{"formula": "monoclinic HfO2", "sg": "P21/c", "case": "Tc on Hf's site, charge -2, spin 1/2, about C1 symmetry, nucleus: Hf with 7 O at 2.03 to 2.27 Å, 3.13 Å from the atom with the most spin", "xc": "DD-PBE0 on HSE06 geometries", "atomic spin population (Voronoi partitioning) [electrons]": 0.000}
{"formula": "monoclinic ZrO2", "sg": "P21/c", "case": "Nb on Zr's site next to Si on Zr's site, charge -1, spin 1, about C1 symmetry, nucleus: Zr with 7 O at 2.07 to 2.26 Å, 3.45 Å from the atom with the most spin", "xc": "hybrid DFT (HSE06)", "atomic spin population (Voronoi partitioning) [electrons]": 0.006, "Ns↑ − Ns↓ in the atom's PAW sphere [electrons]": 0.002, "integrated d spin density inside the atomic PAW sphere [electrons]": 0.005}
{"formula": "4H-SiC", "case": "silicon-site palladium (Pd_Si), 4H polytype, charge -1, spin 3/2, on the hexagonal site of Si, about C3v symmetry, nucleus: Si with 4 C at 1.87 to 1.89 Å, 6.18 Å from the atom with the most spin, mean of 3 alike", "xc": "r²SCAN on HSE06 geometries", "atomic spin population (Voronoi partitioning) [electrons]": 0.004}
{"formula": "diamond cubic Si", "case": "substitutional bismuth dopant complexed with a silicon vacancy (Bi_Si–V_Si), charge +1, spin 1, about Cs symmetry, nucleus: Si with 4 Si at 2.35 to 2.36 Å, 3.82 Å from the atom with the most spin, mean of 4 alike", "xc": "r²SCAN on HSE06 geometries", "remark": "the ground state is unsure", "atomic spin population (Voronoi partitioning) [electrons]": 0.031}
{"formula": "3C-GaP", "case": "gallium-site gold (Au_Ga), charge -1, spin 1/2, about Cs symmetry, nucleus: P with 3 Ga at 2.31 to 2.35 Å and 1 Au at 2.40 Å, 3.85 Å from the atom with the most spin, mean of 2 alike", "xc": "hybrid DFT (HSE06)", "atomic spin population (Voronoi partitioning) [electrons]": 0.083, "Ns↑ − Ns↓ in the atom's PAW sphere [electrons]": 0.004, "Np↑ − Np↓ in the atom's PAW sphere [electrons]": 0.045, "integrated d spin density inside the atomic PAW sphere [electrons]": 0.002}
{"formula": "hexagonal La2O3", "sg": "P-3m1", "case": "Hf on La's site next to Zr on La's site, charge +1, spin 1/2, about Cs symmetry, nucleus: Zr with 5 O at 2.05 to 2.16 Å, part of the defect and with the most spin", "xc": "DD-PBE0 on HSE06 geometries", "remark": "this charge is never the stable one", "atomic spin population (Voronoi partitioning) [electrons]": 0.183}